1. trigonal Sn2Ni2ScLa (space group P-3m1), (10-10) facet, t_film = 7.6 Å: r2SCAN meta-GGA average nearest-neighbour interatomic distance 2.668 Å, extent of the slab's atomic coordinates along the surface normal 6.655 Å, minimum atomic pair distance r_min 2.465 Å